DFT results

crystal & symmetry & system & functional & remark & result \\
\hline
rhombohedral NbLiO₃ & R3c & C substituting for Nb, each chemical potential set to the energy per atom of the pure element & rev-vdW-DF2 with HSE06 band edges & not checked against measurements & formation energy with the Fermi level at midgap 6.64 eV; thermodynamically stable charge state at E_F = E_VBM + E_g/2 -1 e \\
zirconium oxide ZrO₂ & P4₂/nmc & H substituting for O, each chemical potential set to the energy per atom of the pure element & HSE06 & not checked against measurements & formation energy with the Fermi level at midgap 2.26 eV; thermodynamically stable charge state at E_F = E_VBM + E_g/2 3 e; defect formation energy at the valence band maximum (q = +3) -6.34 eV; defect formation energy at the valence band maximum (q = +1) 0.37 eV; defect formation energy at the valence band maximum (q = -1) 10.60 eV \\
h-BN & P63/mmc & Ge on B's site, with the pure elements as reservoirs & HSE06 & not checked against measurements & formation energy with the Fermi level at midgap 5.67 eV; thermodynamically stable charge state at E_F = E_VBM + E_g/2 1 e; defect formation energy at the valence band maximum (q = +1) 2.91 eV; defect formation energy at the valence band maximum (q = 0) 5.87 eV; defect formation energy at the valence band maximum (q = -1) 9.21 eV \\
copper oxide Cu₂O & Pn3̄m & Na in an interstitial position, each chemical potential set to the energy per atom of the pure element & rev-vdW-DF2 with HSE06 band edges & a lower state may be missing; not checked against measurements & formation energy with the Fermi level at midgap 0.43 eV; thermodynamically stable charge state at E_F = E_VBM + E_g/2 1 e \\
zinc-blende GaAs & F-43m & Na on Ga's site, with the pure elements as reservoirs & HSE06 & not checked against measurements & formation energy with the Fermi level at midgap 2.44 eV; thermodynamically stable charge state at E_F = E_VBM + E_g/2 -1 e; defect formation energy at the valence band maximum (q = 0) 2.82 eV; defect formation energy at the valence band maximum (q = -1) 3.11 eV; defect formation energy at the valence band maximum (q = -2) 3.81 eV \\
cubic BAs & F4̄3m & Ni substituting for B, each chemical potential set to the energy per atom of the pure element & r²SCAN with HSE06 band edges & not checked against measurements & formation energy with the Fermi level at midgap 1.95 eV; thermodynamically stable charge state at E_F = E_VBM + E_g/2 -1 e \\
zinc indium gallium oxide ZnInGaO₄ & R3m & La substituting for Zn, each chemical potential set to the energy per atom of the pure element & HSE06 & a hybrid suits this metal reservoir poorly; not checked against measurements & formation energy with the Fermi level at midgap -4.37 eV; thermodynamically stable charge state at E_F = E_VBM + E_g/2 1 e; defect formation energy at the valence band maximum (q = +1) -5.89 eV \\
cubic Y₂O₃ & Ia3̄ & P substituting for O, each chemical potential set to the energy per atom of the pure element & rev-vdW-DF2 with HSE06 band edges & not checked against measurements & formation energy with the Fermi level at midgap 6.68 eV; thermodynamically stable charge state at E_F = E_VBM + E_g/2 1 e \\
zinc-blende GaSb & - & Zn substituting for Ga, each chemical potential set to the energy per atom of the pure element & r²SCAN+rVV10 with HSE06 band edges & an unsure finite-size correction; not checked against measurements & formation energy with the Fermi level at midgap 0.17 eV; thermodynamically stable charge state at E_F = E_VBM + E_g/2 -1 e \\
zinc-blende AlAs & F4̄3m & Co substituting for Al, each chemical potential set to the energy per atom of the pure element & rev-vdW-DF2 with HSE06 band edges & not checked against measurements & formation energy with the Fermi level at midgap 2.33 eV; thermodynamically stable charge state at E_F = E_VBM + E_g/2 -1 e \\
zinc-blende Ge₀.₅Si₀.₅ & - & Mg substituting for Si, each chemical potential set to the energy per atom of the pure element & HSE06 & not checked against measurements & formation energy with the Fermi level at midgap 1.84 eV; thermodynamically stable charge state at E_F = E_VBM + E_g/2 -1 e; defect formation energy at the valence band maximum (q = 0) 1.95 eV; defect formation energy at the valence band maximum (q = -1) 2.39 eV; defect formation energy at the valence band maximum (q = -2) 3.08 eV \\
diamond cubic Si & - & substitutional Zr impurity, each chemical potential set to the energy per atom of the pure element & r²SCAN with HSE06 band edges & not checked against measurements & formation energy with the Fermi level at midgap 1.95 eV; thermodynamically stable charge state at E_F = E_VBM + E_g/2 0.00 e \\
HfZrO4 & P-1 & Ta on Zr's site, an ordered alloy, with the pure elements as reservoirs & rev-vdW-DF2 with HSE06 band edges & not checked against measurements & formation energy with the Fermi level at midgap 1.38 eV; thermodynamically stable charge state at E_F = E_VBM + E_g/2 1 e \\
rhombohedral BaTiO3 & R3m & As on Ba's site, with the pure elements as reservoirs & HSE06 & not checked against measurements & formation energy with the Fermi level at midgap 4.64 eV; thermodynamically stable charge state at E_F = E_VBM + E_g/2 1 e; defect formation energy at the valence band maximum (q = +3) 1.26 eV; defect formation energy at the valence band maximum (q = +1) 2.50 eV \\
ordered In₀.₁₂₅Al₀.₈₇₅N & Cm & W substituting for In, ordered alloy, chemical potentials referenced to the elemental phases & rev-vdW-DF2 with HSE06 band edges & not checked against measurements & formation energy with the Fermi level at midgap 0.97 eV; thermodynamically stable charge state at E_F = E_VBM + E_g/2 2 e \\
4H-SiC & - & As substituting for C, substitution at the 2b Wyckoff site, 4-fold coordinated by silicon, mean distance 1.88 Å, chemical potentials set to those of the pure elements & rev-vdW-DF2 with HSE06 band edges & not converged with the cell's size; not checked against measurements & formation energy with the Fermi level at midgap 3.34 eV; thermodynamically stable charge state at E_F = E_VBM + E_g/2 1 e \\